- BaSr2CaTe4 (P2/m), (100) in-plane biaxial strain of +1%, no out-of-plane cell relaxation: DFT (r2SCAN) lowest optical phonon at the zone centre (negative if imaginary) 48.50 cm⁻¹, mean electronic relative permittivity 5.427, long-wavelength refractive index (mean over directions) 2.330
- LaTeF (P6_3/mmc): DFT (PBEsol) lowest optical phonon at the zone centre (negative if imaginary) 76.72 cm⁻¹
- In3AlSb2As2 (R3m): DFT (PBEsol) lowest optical phonon at the zone centre (negative if imaginary) 27.69 cm⁻¹
- HfPtS4 (P-3m1), -2% (0001) biaxial strain: optB88-vdW lowest optical phonon at the zone centre (negative if imaginary) 33.93 cm⁻¹
- Rb2PtSe2 (Immm), in the unit cell of Rb2PtS2: DFT (r2SCAN) lowest optical phonon at the zone centre (negative if imaginary) 47.23 cm⁻¹, mean electronic relative permittivity 5.568, long-wavelength refractive index (mean over directions) 2.360
- rutile ruthenium(IV) oxide, -1.5% (110) biaxial strain: DFT (r2SCAN) lowest optical phonon at the zone centre (negative if imaginary) 161.9 cm⁻¹
- Ta2Ag (P4/nmm), in the unit cell of Ta2Pd: DFT (PBEsol) lowest optical phonon at the zone centre (negative if imaginary) 85.85 cm⁻¹
- MgLaCu2 (Fm-3m), +1.2% (111) biaxial strain: PET-OMAD-S (machine-learned potential) lowest optical phonon at the zone centre (negative if imaginary) 59.78 cm⁻¹
- RbNaI2O6 (Pm): DFT (PBEsol) lowest optical phonon at the zone centre (negative if imaginary) -50.23 cm⁻¹, mean electronic relative permittivity 3.902, long-wavelength refractive index (mean over directions) 1.975
- BaRh2GeAs (I4mm): MACE-MPA-0 (machine-learned potential) lowest optical phonon at the zone centre (negative if imaginary) 66.46 cm⁻¹
- SnSe (P21/m), at 1.5 GPa: DFT-LDA lowest optical phonon at the zone centre (negative if imaginary) 39.27 cm⁻¹
- GeP (R3m): r2SCAN+rVV10 lowest optical phonon at the zone centre (negative if imaginary) 74.94 cm⁻¹